Crystal & Space group & Functional & Result \\
\hline
Na$_6$CaI$_8$ & Fm-3m, No. 225 & r2SCAN+rVV10 & electron DOS effective mass 0.29 m_0; conduction band effective density of states N$_c$ at 300 K 3.9e+18 per cm³; energy difference between the first and second conduction bands 0.31 eV; m$_h$* 1.8 m_0; m$_h$* (DOS) 4.7 m_0; effective DOS N$_v$ (T = 300 K) 2.5e+20 per cm³ \\
Ta4C3N & Pm-3m & DFT (r2SCAN) & interband part of Im ε(ω) at a photon energy of 0.5 eV 64; interband part of Im ε(ω) at a photon energy of 0.75 eV 25; interband part of Im ε(ω) at a photon energy of 1 eV 19; interband part of Im ε(ω) at a photon energy of 1.25 eV 18; interband part of Im ε(ω) at a photon energy of 1.5 eV 21; interband part of Im ε(ω) at a photon energy of 2 eV 6.6 \\
Sr$_2$ScAu$_4$Ga$_3$ & P-4m2, No. 115 & DFT (r2SCAN) & perceptual lightness L* 82; CIE 1976 a* coordinate 2; b* coordinate in CIELAB colour space -1; C*$_{ab}$ 2 \\
Ga$_4$Al$_2$Sn & P-1, No. 2 & DFT (r2SCAN) & real permittivity ε′ at 633 nm -52; dielectric loss factor ε″ at 633 nm wavelength 29 \\
Sr$_3$Ca$_6$Mg & P2$_1$/m, No. 11 & DFT (r2SCAN) & mean Sr Bader volume 34.9 Å3; mean Ca Bader volume 43.7 Å3; mean Mg Bader volume 79.7 Å3 \\
K$_2$NaCrO$_4$ & I-4, No. 82 & r2SCAN+SOC & orbital contribution to the Cr magnetic moment with spins oriented along the c axis -0.002 Bohr magnetons; chromium orbital moment m$_{orb}$ for the [0.90 1 0] spin direction -0.018 Bohr magnetons \\
C$_2$H$_6$N$_6$ & P2$_1$/c, No. 14 & r2SCAN+rVV10 & splitting of the top two valence bands 0.00 eV \\
GaSn2Ge & I-42d & DFT (r2SCAN) & interband part of Im ε(ω) at a photon energy of 3 eV 13; interband part of Im ε(ω) at a photon energy of 5 eV 8.8 \\
C$_5$H$_4$N$_4$S & Ibam, No. 72 & r2SCAN+rVV10 & splitting of the top two valence bands 0.00 eV \\
PtAgAu & C2/m & hybrid DFT (HSE06) & computed E$_g$ 0.00 eV \\
CrMnPd4Ga2 & P4/mmm & DFT (r2SCAN) & shortest Mn–Pd bond length 2.68 Å; shortest Pd–Ga bond length 2.68 Å; shortest Cr–Pd bond length 2.71 Å \\
Fr$_2$NaAcCl$_6$ & Fm-3m, No. 225 & r2SCAN+rVV10 & conduction-band effective mass 0.37 m_0 \\